Simulation summary

When an O atom (bonded to 3 Ga; 3.29 Å from the defect) at an O vacancy holding two H (charge +2; as one H on metal and a hydroxyl; the missing O was bonded to 2 Ga and 2 Zn; nearest metals Ga at 1.9 Å, Zn at 1.9 Å, Ga at 2.4 Å, Zn at 2.5 Å and Zn at 3.3 Å) in amorphous gallium-zinc oxide (2:1 Ga:Zn) is calculated with LAK on r2SCAN geometries (remark: such values missed their lab check; a learned potential made the glass), the ¹⁷O quadrupole coupling constant (C_Q) is 6.97 MHz.

When an O atom (bonded to 2 In and 2 Zn at 2.08 to 2.16 Å) in amorphous mixed oxide of indium, gallium and zinc in the atomic proportions 5:1:6 (pristine, quenched model 7) is calculated with r2SCAN meta-GGA (remark: such values missed their lab check; a learned potential made the glass), the ¹⁷O quadrupole coupling constant (C_Q) is 2.67 MHz and the quadrupolar asymmetry parameter η_Q is 0.38.

When an O atom (bonded to 2 In, 1 Ga and 1 Zn; 2.77 Å from the defect) at an O vacancy holding one H (charge -1; as H on metal; the missing O was bonded to 1 In, 1 Ga and 1 Zn; nearest metals Ga at 1.5 Å, In at 1.8 Å, Zn at 2.1 Å, In at 3.6 Å and In at 3.6 Å) in amorphous mixed oxide of indium, gallium and zinc in the atomic proportions 2:1:1 is calculated with r2SCAN meta-GGA (remark: such values missed their lab check; a learned potential made the glass; it may ionize in a larger cell; metals trap two of the electrons, and in HSE06 such forms are almost never as stable as charge +1), the ¹⁷O quadrupole coupling constant (C_Q) is 3.05 MHz and the quadrupolar asymmetry parameter η_Q is 0.80.

When an O atom (bonded to 2 Ga and 1 Zn; 3.19 Å from the defect) at an O vacancy (charge 0; the missing O was bonded to 3 Ga; nearest metals Ga at 1.4 Å, Ga at 1.7 Å, Ga at 2.4 Å, Ga at 3.5 Å and In at 3.6 Å) in amorphous In-Ga-Zn oxide (In:Ga:Zn = 1:4:1) is calculated with HSE06 on r2SCAN geometries (remark: such values missed their lab check; a learned potential made the glass), the ¹⁷O quadrupole coupling constant (C_Q) is -5.21 MHz.

We ran r2SCAN meta-GGA on an O atom (bonded to 4 In; 2.91 Å from the defect) at an O vacancy holding two H (charge +2; as one H on metal and a hydroxyl; the missing O was bonded to 3 In; nearest metals In at 2.2 Å, In at 2.3 Å, In at 2.4 Å, In at 3.2 Å and In at 3.2 Å) in non-crystalline In2O3 (remark: such values missed their lab check; a learned potential made the glass) and found that its ¹⁷O quadrupole coupling constant (C_Q) is -1.08 MHz and its quadrupolar asymmetry parameter η_Q is 0.72.

When an O atom (bonded to 3 In and 1 Ga; 3.18 Å from the defect) at interstitial H (charge -1; as H on metal; nearest metals Ga at 1.6 Å, Ga at 2.0 Å, Ga at 2.9 Å, Ga at 3.0 Å and In at 3.1 Å) in amorphous indium-gallium oxide (1:2 In:Ga) is calculated with r2SCAN meta-GGA (remark: such values missed their lab check; a learned potential made the glass; usually not the lowest form at this charge; the sign means little, as η is near 1), the ¹⁷O quadrupole coupling constant (C_Q) is 2.10 MHz and the quadrupolar asymmetry parameter η_Q is 0.93.

We ran LAK on r2SCAN geometries on an O atom (bonded to 3 In; 3.73 Å from the defect) at interstitial H (charge -1; as a hydroxyl; nearest metals In at 2.3 Å, Zn at 2.4 Å, In at 2.5 Å, In at 2.7 Å and In at 2.9 Å) in amorphous In-Ga-Zn oxide (In:Ga:Zn = 10:1:1) (remark: such values missed their lab check; a learned potential made the glass; it may ionize in a larger cell; metals trap two of the electrons, and in HSE06 such forms are almost never as stable as charge +1; includes a lasting rearrangement of the glass) and found that its ¹⁷O quadrupole coupling constant (C_Q) is 4.71 MHz.

We ran LAK on r2SCAN geometries on an O atom (neighbours Ga at 1.84 Å (which has 4 O), Ga at 1.85 Å (4 O), Ga at 1.97 Å (5 O); 2.57 Å from the defect) at an O vacancy holding one H (charge +1; as H on metal; the missing O was bonded to 3 Ga; nearest metals Ga at 2.0 Å, Ga at 2.1 Å, Ga at 2.2 Å, In at 3.5 Å and In at 3.7 Å) in amorphous indium-gallium oxide (1:5 In:Ga) (remark: such values missed their lab check; a learned potential made the glass) and found that its ¹⁷O quadrupole coupling constant (C_Q) is 5.60 MHz and its quadrupolar asymmetry parameter η_Q is 0.82.